Q: What does r2SCAN give for Ni3InSn5 (C2/m)?
A: The tin 5s occupation number per atom is 1.6, the occupied Sn 5s band center relative to the Fermi level is -7.33 eV, the tin 5p occupation number per atom is 2.5 and the occupied Sn 5p band center relative to the Fermi level is -3.21 eV.